Calculated properties

formula & symmetry & theory & result \\
\hline
CaY$_2$Ge$_4$O$_{12}$ & Cmme & r²SCAN & Bader partial charge averaged over Ca sites 1.64 e; Bader partial charge averaged over Y sites 2.32 e; Bader partial charge averaged over Ge sites 2.48 e; Bader partial charge averaged over O sites -1.35 e \\
C$_{15}$H$_{15}$F$_2$NO$_3$ & P$\bar{1}$ & r²SCAN+rVV10 & Bader partial charge averaged over C sites 0.36 e; Bader partial charge averaged over H sites 0.07 e; Bader partial charge averaged over O sites -1.21 e; Bader partial charge averaged over N sites -1.32 e; Bader partial charge averaged over F sites -0.69 e \\
La$_4$BiSbTe$_2$ & P2/m & r²SCAN+rVV10 & Bader partial charge averaged over La sites 1.54 e; Bader partial charge averaged over Bi sites -1.62 e; Bader partial charge averaged over Sb sites -1.72 e; Bader partial charge averaged over Te sites -1.42 e \\
thallium plutonium bromide TlPuBr$_6$ & R$\bar{3}$ & r²SCAN+rVV10 & Bader partial charge averaged over Tl sites 0.78 e; Bader partial charge averaged over Pu sites 2.04 e; Bader partial charge averaged over Br sites -0.47 e \\
Lu2Se3 & Fddd & r²SCAN+rVV10 & Bader partial charge averaged over Lu sites 1.91 e; Bader partial charge averaged over Se sites -1.27 e \\
ordered In$_{0.1875}$Ga$_{0.75}$Al$_{0.0625}$ & P4/mmm & r²SCAN & Bader partial charge averaged over In sites 0.21 e; Bader partial charge averaged over Ga sites -0.11 e; Bader partial charge averaged over Al sites 0.72 e \\
V-Co-Cu-Ga compound VCoCuGa & F$\bar{4}$3m & r²SCAN & Bader partial charge averaged over V sites 1.02 e; Bader partial charge averaged over Co sites -0.66 e; Bader partial charge averaged over Cu sites -0.38 e; Bader partial charge averaged over Ga sites 0.02 e \\
Ta3Zn4 & I4/mmm & r²SCAN & Bader partial charge averaged over Ta sites 0.38 e; Bader partial charge averaged over Zn sites -0.28 e \\
Ca-Pt-Cu-Al compound Ca$_2$PtCu$_3$Al$_4$ & P$\bar{4}$m2 & r²SCAN & Bader partial charge averaged over Ca sites 1.40 e; Bader partial charge averaged over Pt sites -2.52 e; Bader partial charge averaged over Cu sites -1.70 e; Bader partial charge averaged over Al sites 1.21 e \\
titanium chromium silicide Ti$_2$Cr$_4$Si$_5$ & Ibam & r²SCAN & Bader partial charge averaged over Ti sites 1.33 e; Bader partial charge averaged over Cr sites 0.39 e; Bader partial charge averaged over Si sites -0.85 e \\
Ca$_5$Ge$_3$H & I4/mcm & r²SCAN & Bader partial charge averaged over Ca sites 1.35 e; Bader partial charge averaged over Ge sites -1.98 e; Bader partial charge averaged over H sites -0.82 e \\
strontium magnesium manganese oxide Sr$_8$MgMn$_6$O$_{20}$ & P1 & r²SCAN+U & Bader partial charge averaged over Sr sites 1.61 e; Bader partial charge averaged over Mg sites 1.72 e; Bader partial charge averaged over Mn sites 1.89 e; Bader partial charge averaged over O sites -1.30 e \\
yttrium aluminum germanide YAlGe$_2$ & I4/mmm & r²SCAN & Bader partial charge averaged over Y sites 1.64 e; Bader partial charge averaged over Al sites 1.52 e; Bader partial charge averaged over Ge sites -1.58 e \\
aluminum zirconium nitride AlZr$_6$N$_4$ & Cmcm & r²SCAN & Bader partial charge averaged over Al sites -1.49 e; Bader partial charge averaged over Zr sites 1.54 e; Bader partial charge averaged over N sites -1.94 e \\
Na2AgCdBr6 & P1 & r²SCAN+rVV10 & Bader partial charge averaged over Na sites 0.87 e; Bader partial charge averaged over Ag sites 0.68 e; Bader partial charge averaged over Cd sites 1.08 e; Bader partial charge averaged over Br sites -0.58 e \\
iron indium gallium fluoride FeInGaF$_6$ & C2 & r²SCAN+U & Bader partial charge averaged over Fe sites 1.60 e; Bader partial charge averaged over In sites 0.99 e; Bader partial charge averaged over Ga sites 2.18 e; Bader partial charge averaged over F sites -0.80 e \\